Computed values

crystal & space group & system & method & interatomic distance of the most elongated Ta-Al neighbor pair at 0% strain in compression [Å] & interatomic distance of the most elongated Ta-Al neighbor pair at 0.8% strain in compression [Å] & interatomic distance of the most elongated Ta-Al neighbor pair at 2% strain in compression [Å] & interatomic distance of the most elongated Ta-Al neighbor pair at 4% strain in compression [Å] & interatomic distance of the most elongated Ta-Al neighbor pair at 6% strain in compression [Å] & interatomic distance of the most elongated Ta-Al neighbor pair at 8% strain in compression [Å] \\
\hline
TaAl3 & I4/mmm & D022 structure, in compression along [001], other stresses relaxed & DFT (r2SCAN) & 2.710 & 2.714 & 2.720 & 2.731 & 2.744 & 2.760 \\